crystal, space group, case, theory, remark, largest local magnetic moment (spin contribution) [Bohr magnetons]
Fe2PbO4, "Ama2, #40", -, MS2, not the ground state, 3.988
SrV4O11, R-3m, -, r²SCAN, -, 0.000
CoMgSr3O6, "R-3c, #167", FM state, PBE+U, -, 3.243
CaFe2S4, I41/amd, -, HSEsol, -, 1.267